When a 5-layer stack of MoS2 in AbA CaC AbA BcB CbC stacking (sites lettered from the bottom, anions in capitals) is calculated with LDA (remark: not checked against measurements), the valence band maximum with respect to the top-surface vacuum level is -5.480 eV and the conduction band minimum relative to the top vacuum level is -4.693 eV. We ran HSE06 on r2SCAN+rVV10 geometries on 8 ML WS2 in the AbA BcB CaC AbA BcB CaC AbA BcB stacking arrangement (sites labeled bottom to top, uppercase for anions and lowercase for cations) (remark: not checked against measurements) and found that its VB edge position at Γ relative to E_vac on the upper side is -5.604 eV, its layer-projected weight of the valence band maximum (VBM) on layer 1 from the bottom is 0.00 %, its layer-projected weight of the valence band maximum (VBM) on layer 2 from the bottom is 0.00 %, its layer-projected weight of the valence band maximum (VBM) on layer 3 from the bottom is 1 %, its layer-projected weight of the valence band maximum (VBM) on layer 4 from the bottom is 4 % and its layer-projected weight of the valence band maximum (VBM) on layer 5 from the bottom is 14 %. We ran rev-vdW-DF2 with spin-orbit coupling on a 5-layer stack of WSe2 in AbA CaC AbA BaB AcA stacking (sites labeled bottom to top, uppercase for anions and lowercase for cations) (remark: not checked against measurements) and found that its VBM at K relative to the vacuum level above is -5.085 eV, its layer-projected weight of the valence band maximum (VBM) on layer 1 from the bottom is 0.00 %, its layer-projected weight of the valence band maximum (VBM) on layer 2 from the bottom is 0.00 %, its layer-projected weight of the valence band maximum (VBM) on layer 3 from the bottom is 0.00 %, its layer-projected weight of the valence band maximum (VBM) on layer 4 from the bottom is 1 % and its layer-projected weight of the valence band maximum (VBM) on layer 5 from the bottom is 99 %. When an R-type BN homobilayer with Ab Bc stacking (biaxially strained by -2%, stacking written from the bottom layer up, anion sites capitalized) is calculated with HSE06 on r2SCAN+rVV10 geometries (remark: not checked against measurements), the VBM at K relative to the vacuum level above is -6.434 eV, the layer-projected weight of the valence band maximum (VBM) on layer 1 from the bottom is 100 % and the layer-projected weight of the valence band maximum (VBM) on layer 2 from the bottom is 0.00 %. We ran HSE06 on r2SCAN+rVV10 geometries on an antiparallel bilayer of HfSe2 in AbC AcB stacking (sites lettered from the bottom, anions in capitals) (remark: not checked against measurements) and found that its VB edge position at Γ relative to E_vac on the upper side is -6.034 eV, its layer-projected weight of the valence band maximum (VBM) on layer 1 from the bottom is 74 %, its layer-projected weight of the valence band maximum (VBM) on layer 2 from the bottom is 26 %, its conduction band minimum at M relative to the top vacuum level is -4.816 eV, its projected weight of the lowest-energy conduction band state on layer 1 from the bottom is 8 % and its projected weight of the lowest-energy conduction band state on layer 2 from the bottom is 92 %. When a MoSe2/WSe2/MoSe2 trilayer with AbA CaC AbA stacking (stacking listed bottom to top, anions in uppercase, layers strained to a common in-plane lattice constant) is calculated with HSE06 on r2SCAN+rVV10 geometries (remark: not checked against measurements), the VB edge position at Γ relative to E_vac on the upper side is -5.405 eV, the layer-projected weight of the valence band maximum (VBM) on layer 1 from the bottom is 18 %, the layer-projected weight of the valence band maximum (VBM) on layer 2 from the bottom is 64 %, the layer-projected weight of the valence band maximum (VBM) on layer 3 from the bottom is 18 %, the vacuum-aligned CBM at K (top-side vacuum reference) is -3.816 eV and the projected weight of the lowest-energy conduction band state on layer 1 from the bottom is 50 %. We ran optB86b-vdW on a 4-layer stack of GaS in AbbA BccB AbbA BccB stacking (sites labeled bottom to top, uppercase for anions and lowercase for cations) (remark: not checked against measurements) and found that its valence band maximum with respect to the top-surface vacuum level is -5.893 eV and its conduction band minimum relative to the top vacuum level is -4.099 eV. We ran LDA on monolayer SnTe in the SnS structure (ε_armchair = +2%, zigzag axis fixed, relaxed from a polar configuration) (remark: not checked against measurements) and found that its valence band maximum with respect to the top-surface vacuum level is -4.174 eV and its conduction band minimum relative to the top vacuum level is -3.701 eV. When a BN/CuInP2Se6 heterostructure (monolayer on polar monolayer) (√7×√7 supercell stacked on 1×1 with a 19° rotation, lattice mismatch taken up by the polar layer, whose dipole points away from the BN on its side without Cu) is calculated with HSE06 on r2SCAN+rVV10 geometries (remark: not checked against measurements), the valence band maximum relative to the vacuum above (at K in the supercell's folded zone) is -6.424 eV, the layer-projected weight of the valence band maximum (VBM) on layer 1 from the bottom is 100 %, the layer-projected weight of the valence band maximum (VBM) on layer 2 from the bottom is 0.00 %, the conduction band edge E_c at the supercell Γ point with respect to the vacuum above the slab is -4.673 eV, the projected weight of the lowest-energy conduction band state on layer 1 from the bottom is 100 % and the projected weight of the lowest-energy conduction band state on layer 2 from the bottom is 0.00 %. When R-stacked bilayer H-MoTe2 in the AbA BcB configuration (under 8 GPa of vertical compressive stress, atomic planes lettered upward, capitals mark anions) is calculated with LDA (remark: not checked against measurements), the valence band maximum with respect to the top-surface vacuum level is -4.367 eV and the conduction band minimum relative to the top vacuum level is -4.174 eV. We ran optB86b-vdW on a bilayer of α-In2Se3-type Ga2S3 (fourfold side up) on α-In2Se3-type Ga2S3 (fourfold side down) in AbBcA CaBbC stacking (sites labeled bottom to top, uppercase for anions and lowercase for cations) (remark: not checked against measurements) and found that its valence band maximum with respect to the top-surface vacuum level is -5.473 eV and its conduction band minimum relative to the top vacuum level is -3.881 eV. We ran rev-vdW-DF2 on an antiparallel bilayer of InSe in AbbA BaaB stacking (sites lettered from the bottom, anions in capitals) (remark: not checked against measurements) and found that its valence band maximum with respect to the top-surface vacuum level is -5.867 eV and its conduction band minimum relative to the top vacuum level is -4.887 eV. We ran optB86b-vdW on an AbBcA BaCcB-stacked α-In2Se3 bilayer with the fourfold-coordinated sides facing outward (under 8 GPa of vertical compressive stress, atomic planes lettered upward, capitals mark anions) (remark: not checked against measurements; rough, as the gap is nearly or fully closed; a layer's own planes slip at some shifts, so it may keep its form only by symmetry; the stacking is a saddle in r2SCAN+rVV10 once the layers' own planes may shear) and found that its valence band maximum with respect to the top-surface vacuum level is -4.658 eV and its conduction band minimum relative to the top vacuum level is -4.624 eV. When 2L MoSe2 (3R, AbA/BcB) (under 8 GPa of vertical compressive stress, atomic planes lettered upward, capitals mark anions) is calculated with HSE06 on r2SCAN+rVV10 geometries (remark: not checked against measurements), the VB edge position at Γ relative to E_vac on the upper side is -5.082 eV, the layer-projected weight of the valence band maximum (VBM) on layer 1 from the bottom is 46 %, the layer-projected weight of the valence band maximum (VBM) on layer 2 from the bottom is 54 %, the vacuum-aligned CBM at K (top-side vacuum reference) is -4.033 eV, the projected weight of the lowest-energy conduction band state on layer 1 from the bottom is 100 % and the projected weight of the lowest-energy conduction band state on layer 2 from the bottom is 0.00 %. We ran HSE06 on r2SCAN+rVV10 geometries on an antiparallel bilayer of PtS2 in AbC AcB stacking (under a vertical pressure of 4 GPa, sites lettered from the bottom, anions in capitals) (remark: not checked against measurements) and found that its E_VBM relative to the top-surface vacuum level, at k = Γ + 0.23(K − Γ) is -6.105 eV, its layer-projected weight of the valence band maximum (VBM) on layer 1 from the bottom is 54 %, its layer-projected weight of the valence band maximum (VBM) on layer 2 from the bottom is 46 %, its vacuum-aligned CBM (top-side vacuum, 0.50 of the way from Γ to M) is -4.452 eV, its projected weight of the lowest-energy conduction band state on layer 1 from the bottom is 40 % and its projected weight of the lowest-energy conduction band state on layer 2 from the bottom is 60 %. When a bilayer of WSSe (S-W-Se from the bottom) in AbA CaC stacking (sites labeled bottom to top, uppercase for anions and lowercase for cations) is calculated with optB86b-vdW (remark: not checked against measurements), the valence band maximum with respect to the top-surface vacuum level is -4.498 eV and the conduction band minimum relative to the top vacuum level is -3.485 eV.